Calculated properties

Calculations on a Sn atom (in C6H18N3Sn; bonded to 3 N, and to O of the surface) of the adsorbed product of the step O-H* + Sn(NMe2)4 → O-Sn(NMe2)3* + HNMe2 on low-cristobalite SiO₂ (101) facet terminated by single silanols at 4.9/nm² (coverage 0.61 per nm²) with HSE06 ΔSCF on r²SCAN+rVV10 geometries (remark: its lab check passed, but had no case like this; its calibration, in a metal, may not carry over; the product may have lower forms) yield a core-level Sn 3d5/2 binding energy (from the vacuum level of the adsorbate-free surface, calibrated to one measured line) of 492.94 eV.
Calculations on a Sn atom (bonded to 4 F) of gaseous tin tetrafluoride (SnF4) (isolated molecule) with HSE06 ΔSCF on r²SCAN+rVV10 geometries (remark: its calibration, in a metal, may not carry over) yield a core-level Sn 3d5/2 binding energy (from the vacuum level, calibrated to one measured line) of 496.31 eV.
With r²SCAN ΔSCF on r²SCAN+rVV10 geometries, we obtain for a Sn atom (bonded to 4 C) of gaseous tetramethyltin (SnMe4) (isolated molecule) (remark: its calibration, in a metal, may not carry over) a core-level Sn 3d5/2 binding energy (from the vacuum level, calibrated to one measured line) of 491.28 eV.
Calculations on a Sn atom (in C6H18N3Sn; bonded to 3 N, and to 2 Ru of the surface) of reacted Sn(NMe2)4 (split into C6H18N3Sn (on Ru) and C2H6N (on Ru)) on (0001) face of ruthenium with 25% of its hcp hollows filled by oxygen in a 2×2 superstructure (coverage 0.99 per nm²) with RPBE ΔSCF on r²SCAN+rVV10 geometries (remark: its lab check passed, but had no case like this; its calibration, in a metal, may not carry over; other products may be lower) yield a core-level Sn 3d5/2 binding energy (from the Fermi level, calibrated to one measured line) of 485.50 eV.